Compound; System; Method; Remark; Stable charge across the gap of amorphous InGaZn4O7 [e]
near-interfacial V_O in an amorphous Al2O3/InGaZn4O7 bilayer, both layers amorphous; 3.9 Å from interface 2 in a-Al2O3, coordinated by 4 Al; r2SCAN meta-GGA; "one site in one model; shallow levels aren't counted; a nearby site is lower; a lower state of another sort isn't counted; a lower structure may be missing"; 2
O vacancy with 2 added F atoms near the amorphous HfO2/amorphous InGaZn4O7 interface; at a depth of 2.7 Å in amorphous InGaZn4O7 from interface 1; HSE06 hybrid DFT; "one site in one model; shallow levels aren't counted; includes a wider rearrangement of the stack"; 0.00